Computed values

Task: estimate the HSE06 + spin-orbit coupling result for conduction electrons in As4BrKO6 [P6/mmm, no. 191].
Answer: peak thermoelectric power factor per relaxation time at 300 K 18 ×10¹⁰ W/(m K² s), peak thermoelectric power factor per relaxation time at 600 K 50 ×10¹⁰ W/(m K² s) and peak thermoelectric power factor per relaxation time at 900 K 74 ×10¹⁰ W/(m K² s)

Q: What does HSE06 + spin-orbit coupling give for electrons in Mg2Al2Te2Se3 [P-3m1]?
A: The peak thermoelectric power factor per relaxation time at 300 K is 14 ×10¹⁰ W/(m K² s), the peak thermoelectric power factor per relaxation time at 600 K is 36 ×10¹⁰ W/(m K² s) and the peak thermoelectric power factor per relaxation time at 900 K is 63 ×10¹⁰ W/(m K² s).